DFT results

r2SCAN predicts that dilute-limit Nb incorporation in HfZr₂N₃ (P-3m1) has a heat of solution of Nb of -1.30 eV, a heat of solution of Nb at saturation of 0.17 eV and a change of volume by one atom of Nb of -1.6 Å³. r2SCAN predicts that dilute-limit Nb incorporation in Ti₅Al₂C₃ MAX phase has a heat of solution of Nb of -0.39 eV, a heat of solution of Nb at saturation of 0.03 eV and a change of volume by one atom of Nb of 1.0 Å³. r2SCAN gives a dilute Nb solute in Zr2TiN (Immm) a heat of solution of Nb of 0.54 eV, a heat of solution of Nb at saturation of 0.54 eV and a change of volume by one atom of Nb of 1.8 Å³. r2SCAN gives dilute-limit Nb incorporation in ZrMoN (P4/nmm) a heat of solution of Nb of -1.49 eV, a heat of solution of Nb at saturation of -0.03 eV and a change of volume by one atom of Nb of -3.6 Å³.